Computed values

When CoPt5Cu4 (No. 123) is calculated with PET-OMat-S (machine-learned potential), the Voigt–Reuss–Hill shear modulus is 67.79 GPa, the VRH Young's modulus is 181.4 GPa, the C11 is 309.2 GPa, the C12 is 112.0 GPa, the C13 is 155.5 GPa and the C33 is 220.6 GPa.
When SrMg2AlGe (No. 107) is calculated with PET-MAD-S 1.6 (machine-learned potential), the Voigt–Reuss–Hill shear modulus is 31.17 GPa, the VRH Young's modulus is 75.15 GPa, the C11 is 72.75 GPa, the C12 is 22.13 GPa, the C13 is 27.77 GPa and the C33 is 83.93 GPa.